First-principles data

An ordered monolayer of the thiol C11H25NS (R-SH → RS* + H*, R = 11-aminoundecyl, H* on a surface anion) on bare rutile TiO2(110) was studied in optB88-vdW on rev-vdW-DF2 geometries (remark: not checked against measurements; sensitive to the slab's thickness; a small difference, which magnifies errors; at one density or more, not every molecule is bonded to the surface; at one density or more, protons moved, so the layer isn't quite the equation's product), where its energy change per molecule added on taking the packing density from 3.49 to 5.23 per nm² (negative if energy is released) equals -1.7 eV.